Computed values

| compound | space group | theory | result |
|---|---|---|---|
| Ba4Au2In | Cmmm, no. 65 | r2SCAN | indium 5p occupation number per atom 3.4; occupied In 5p band centre relative to E_F -0.82 eV |
| Ba2Ni2Ag | Immm, no. 71 | r2SCAN | free-carrier plasma energy without interband screening 2.94 eV; lowest principal unscreened plasma frequency 1.73 eV; lowest plasmon frequency 8.52 eV; total solar absorptance of an opaque surface 47 %; T_vis of a 10 nm film 28 %; width of the energy range where the principal components of Re ε differ in sign 0.00 eV |
| La2PdPt4Al3 | P-4m2 | r2SCAN | bulk resistivity times mean free path along the axis where the product is largest 32.0 ×10⁻¹⁶ Ω m² |
| Gd3GaS6 | Cmc2_1, no. 36 | HSE06 | calculated lowest direct bandgap 3.08 eV |